An O atom (bonded to 1 Ga and 2 Zn; 3.75 Å from the defect) at interstitial H (charge +1; as a hydroxyl; nearest metals Zn at 2.4 Å, In at 2.5 Å, Zn at 2.8 Å, Zn at 2.9 Å and Ga at 3.2 Å) in amorphous InGaZnO4 of low density (4.75 g/cm³) was studied in LAK on r²SCAN geometries (remark: such values missed their lab check; a learned potential made the glass; includes a lasting rearrangement of the glass), where its ¹⁷O quadrupolar coupling constant C_Q equals 4.27 MHz.

SiCl$_2$I(a) → SiClI(a) + Cl(a) on NiSi(111)-Ni/Si was studied in rev-vdW-DF2, where its length of the breaking Cl-Si bond in the transition state equals 2.86 Å, its magnitude of the imaginary frequency at the transition state in the rigid-slab approximation equals 44 cm^-1, its q$_{Bader}$(ads) at the TS equals -0.45 e and its ZPE difference between transition state and initial state equals -0.01 eV.

Within PBEsol ΔSCF on r²SCAN+rVV10 geometries, an Al atom (in C3H11AlN; bonded to 2 H and N, and to 3 Cu of the surface) of reacted AlH3(NMe3) (split into C3H11AlN (on Cu) and H (on Cu)) on bare (111)-oriented copper surface (at a coverage of 1.14/nm²) (remark: not checked against measurements; other products may be lower) is found to have a core-level Al 2p3/2 binding-energy shift (relative to Al bonded to 3 H and N in gaseous AlH3(NMe3), after adding the adsorbate-free surface's work function) of -0.56 eV.

the reaction MoCp2* + O* → Mo(cyclo[CCHCHCHCH])(Cp)* + OH* on Mo(110) was studied in r²SCAN+rVV10//rev-vdW-DF2 (remark: the same calculation in rev-vdW-DF2 missed its lab check), where its reaction barrier referenced to the separately adsorbed reactants equals 1.54 eV.

Within r²SCAN+rVV10//rev-vdW-DF2, HCOO on the (10$\bar{1}$1) surface of ruthenium (remark: the same calculation in rev-vdW-DF2 missed its lab check) is found to have an E$_{form}$ (ref. H$_2$O(g), CH$_4$(g), H$_2$(g)) of 0.61 eV.

One NH3 molecule in amorphous Si4O5N2 (at one cell's lowest site, centred 2.41 Å from the nearest atom of the undisturbed glass, closest contact H to O 1.53 Å) was studied in r²SCAN on r²SCAN+rVV10 geometries (remark: not checked against measurements; a learned potential made the glass; bonds of the glass change), where its binding energy of the dissolved species in the host (free gas as zero, negative if bound) equals -0.93 eV.

B on Si's site in α-quartz SiO2 in P3221 (charge +1, spin 1, about C2 symmetry, nucleus: Si with 4 O at 1.60 to 1.63 Å, 3.87 Å from the atom with the most spin, mean of 2 alike) was studied in DD-PBE0 on HSE06 geometries (remark: a lower, rearranged state exists; HSE06, which gave the structure, may spread the hole too far; the isotropic part lacks core polarization), where its ²⁹Si Fermi contact term equals 0.88 MHz and its silicon-29 dipolar hyperfine coupling constant (A∥ − A$_{iso}$)/2 equals -0.14 MHz.

Within r²SCAN+rVV10, BuOH adsorbed on amorphous HfO2 with 6.7 OH per nm² (molecular adsorbate, areal density 0.84 nm⁻²) (remark: not checked against measurements; one small patch, and a learned potential made the glass) is found to have an adsorption energy, negative when adsorption is favourable of -1.44 eV.

Within transition-state theory on ωB97M-V//r²SCAN+rVV10, the reaction Ru(tmm)(CO)3 → Ru(tmm)(CO)2* + CO (Ru(tmm)(CO)3 = tricarbonyl(trimethylenemethane)ruthenium) at a full inhibitor layer of acetylacetone (enol) (bound by Hacac + OH* → C5H7O2* + H2O; 3.6 per nm²) on amorphous Al$_2$O$_3$ surface bearing 7.2 OH groups per nm² (10 Pa gas pressure, 1.11 nm² cell) (remark: not checked against measurements; a higher saddle may lie on the way; a surface atom is drawn up, over an unknown barrier; an unconfirmed saddle; one patch of a glass that a learned potential made; the slab has a lower form; with estimated vibrations) is found to have a log10 k$_{fwd}$ (k$_{fwd}$ in s⁻¹, adsorbed reactant) at 250 °C of -10.7.

The reaction Ru(dmbd)(CO)3 → Ru(dmbd)(CO)2* + CO* (Ru(dmbd)(CO)3 = tricarbonyl(2,3-dimethylbutadiene)ruthenium) at a full inhibitor layer of ethanol (bound by EtOH → C2H5O* + ½ H2; 6.7 per nm²), less one molecule per cell, on pristine TiN(100) (10 Pa gas pressure, 1.78 nm² cell) was studied in transition-state theory on optB88-vdW//r²SCAN+rVV10 (remark: not checked against measurements; with estimated vibrations), where its log10 of the reverse rate constant in s⁻¹ at 250 °C equals 4.0.

Within rev-vdW-DF2, the dissociation of SiH$_2$Cl$_2$* into SiHCl$_2$* and H* on the Si-terminated C54 TiSi$_2$(111) surface precovered with 8.8 Br atoms/nm² (simulation cell of 1.36 nm² in the surface plane) (remark: this method missed its lab check on clean surfaces' barriers; the surface itself rearranges; the layer rearranges into a lower form than its reference; the layer has a lower arrangement that the search missed; counts from the reactant's rearranged layer; the top may be too high, as its layer is in a higher form than the reactant's; the search may have missed a lower arrangement of the layer; may include a further rebuilding of the surface; the layer is metastable) is found to have an E$_{TS}$ − E$_{IS}$, with the adsorbed reactant as initial state of 1.81 eV.

Within r²SCAN on r²SCAN+rVV10 geometries, the reaction Si-C + CH3OH → Si-OCH3 + H-C of one molecule with one Si-C bond in a-SiCN:H (39 at.% H, Si$_{36}$N$_{22}$C$_{28}$H$_{54}$) (for the bond with the lowest-lying transition state identified) (remark: barely checked against measurements; the glass is a bond-switching model; probably about 0.2 eV too low, to judge by coupled cluster on molecules) is found to have a reaction barrier measured from the molecule's most stable state beside the bond of 0.96 eV.